formula & space group & system & method & result \\
\hline
Al1 Hg1 S1 Sb1 & R3m & - & PET-OMat-S (machine-learned potential) & modulus of rigidity (Hill average) 21.50 GPa; Young's modulus (Voigt–Reuss–Hill average) 55.35 GPa; C11 71.60 GPa; C12 26.64 GPa; C13 26.05 GPa; C33 91.23 GPa \\
Al5 Cu2 Ti1 & I4/mmm & - & MACE-MPA-0 (machine-learned potential) & modulus of rigidity (Hill average) 62.32 GPa; Young's modulus (Voigt–Reuss–Hill average) 159.4 GPa; C11 191.4 GPa; C12 77.03 GPa; C13 93.78 GPa; C33 171.2 GPa \\
Be2 Cd5 S6 Se1 & R3m & - & PET-OMat-S+D3(BJ) (machine-learned potential) & modulus of rigidity (Hill average) 18.73 GPa; Young's modulus (Voigt–Reuss–Hill average) 51.05 GPa; C11 81.23 GPa; C12 45.73 GPa; C13 46.83 GPa; C33 129.1 GPa \\
Au2 Ba1 Ge1 & P6_3/mmc & - & SevenNet-l3i5 (machine-learned potential) & modulus of rigidity (Hill average) 13.76 GPa; Young's modulus (Voigt–Reuss–Hill average) 38.13 GPa; C11 83.78 GPa; C12 60.44 GPa; C13 39.06 GPa; C33 67.88 GPa \\
Br2 Cl4 Cs1 Os1 Rb1 & I-4m2 & - & PET-OMat-S (machine-learned potential) & modulus of rigidity (Hill average) 5.24 GPa; Young's modulus (Voigt–Reuss–Hill average) 13.09 GPa; C11 16.24 GPa; C12 5.11 GPa; C13 5.64 GPa; C33 13.30 GPa \\
Mo3 Nb1 Ta2 & I4/mmm & I4/mmm order with 67% unlike pairs & PET-OMat-S (machine-learned potential) & modulus of rigidity (Hill average) 57.79 GPa; Young's modulus (Voigt–Reuss–Hill average) 159.3 GPa; highest Γ-point phonon frequency of the simulation cell 238.0 cm-1; configurational energy (P4/mmm ordering taken as zero) 0.740 meV per atom; Poisson's ratio (Hill) 0.379; longitudinal sound velocity v_l (polycrystalline) 4.928 km s⁻¹ \\
Al1 Ca1 Cu2 & R-3m & - & SevenNet-l3i5 (machine-learned potential) & modulus of rigidity (Hill average) 26.88 GPa; Young's modulus (Voigt–Reuss–Hill average) 69.70 GPa; C11 127.5 GPa; C12 54.17 GPa; C13 25.95 GPa; C33 74.88 GPa \\
LiCd2GaSe3S & Cc & - & PET-OMat-S+D3(BJ) (machine-learned potential) & modulus of rigidity (Hill average) 15.08 GPa; Young's modulus (Voigt–Reuss–Hill average) 40.58 GPa; highest Γ-point phonon frequency of the simulation cell 418.9 cm-1; ΔE relative to the Cm ordered structure (67% unlike pairs) 33.06 meV per atom; Poisson's ratio (Hill) 0.345; longitudinal sound velocity v_l (polycrystalline) 3.648 km s⁻¹ \\
Au2 K3 Na1 Sb2 & Pm & - & SevenNet-0 (machine-learned potential) & modulus of rigidity (Hill average) 4.44 GPa; Young's modulus (Voigt–Reuss–Hill average) 12.16 GPa; Poisson's ratio (Hill) 0.369; longitudinal sound velocity v_l (polycrystalline) 2.086 km s⁻¹; transverse acoustic velocity v_T in polycrystalline form 0.950 km s⁻¹; θ_D from the mean sound velocity 99.57 K \\
Nb3Cr2 & I4/mmm & - & SevenNet-l3i5 (machine-learned potential) & modulus of rigidity (Hill average) 17.51 GPa; Young's modulus (Voigt–Reuss–Hill average) 50.85 GPa; C11 243.5 GPa; C12 136.0 GPa; C13 150.5 GPa; C33 227.7 GPa \\
Al6 Hf1 Ti1 Tl4 & I-42m & - & PET-MAD-S 1.6 (machine-learned potential) & modulus of rigidity (Hill average) 37.23 GPa; Young's modulus (Voigt–Reuss–Hill average) 94.41 GPa; C11 117.7 GPa; C12 28.01 GPa; C13 45.80 GPa; C33 142.7 GPa \\
C2 Ta4 Tl1 Zn1 & P-6m2 & - & PET-OMAD-S (machine-learned potential) & modulus of rigidity (Hill average) 85.93 GPa; Young's modulus (Voigt–Reuss–Hill average) 221.1 GPa; C11 278.5 GPa; C12 107.1 GPa; C13 128.4 GPa; C33 268.8 GPa \\
Ag1 Ni3 & Pm-3m & - & EAM (force field) & modulus of rigidity (Hill average) 36.93 GPa; Young's modulus (Voigt–Reuss–Hill average) 100.7 GPa; C11 148.1 GPa; C12 109.5 GPa; C44 56.87 GPa; Poisson's ratio (Hill) 0.363 \\
Al4 Cu1 Eu2 Pt1 & Amm2 & - & SevenNet-l3i5 (machine-learned potential) & modulus of rigidity (Hill average) 22.79 GPa; Young's modulus (Voigt–Reuss–Hill average) 60.37 GPa; Poisson's ratio (Hill) 0.325; longitudinal sound velocity v_l (polycrystalline) 3.610 km s⁻¹; transverse acoustic velocity v_T in polycrystalline form 1.839 km s⁻¹; θ_D from the mean sound velocity 223.6 K \\
Sc5AsS4 & Immm & - & MACE-MPA-0 (machine-learned potential) & modulus of rigidity (Hill average) 62.64 GPa; Young's modulus (Voigt–Reuss–Hill average) 155.2 GPa; Poisson's ratio (Hill) 0.238; longitudinal sound velocity v_l (polycrystalline) 6.841 km s⁻¹; transverse acoustic velocity v_T in polycrystalline form 4.009 km s⁻¹; θ_D from the mean sound velocity 502.8 K \\
Al1 Bi2 In4 P3 & I-4m2 & - & r2SCAN & modulus of rigidity (Hill average) 26.54 GPa; Young's modulus (Voigt–Reuss–Hill average) 68.37 GPa; C11 94.62 GPa; C12 26.93 GPa; C13 41.38 GPa; C33 75.29 GPa \\